Simulation summary

Task: estimate the DFT-HSE06 result for a regular Ge-Ge bond near the interface of GeO2 on Ge(001) (1.1 Å into the Ge from interface 1, total charge 0, reaction: Ge-Ge + H2 → Ge-H + H-Ge) (remark: one path at one site in one model; the reactants have a lower arrangement; not checked against measurements).
Answer: energy of the initial state relative to the neutral site alone and H2 in the gas 0.76 eV